r²SCAN run on β-Ga2O3 (space group #12), Y at the Ga position (Y_Ga), octahedral Ga site, neutral finished: Y displacement from the ideal lattice site = 0.15 Å
r²SCAN run on 4H-SiC, Y at the C position (Y_C), 4H polytype, quasi-cubic (k) C site, charge +2, 1 unpaired electron, Y relaxed off the site finished: Y displacement from the ideal lattice site = 0.98 Å
r²SCAN run on rhombohedral ZnInGaO4 (space group #160), Y at the In position (Y_In), ordered model, neutral finished: Y displacement from the ideal lattice site = 0.14 Å
r²SCAN run on wurtzite ZnO (space group P63mc), Y on Zn's site, charge +1 finished: Y displacement from the ideal lattice site = 0.10 Å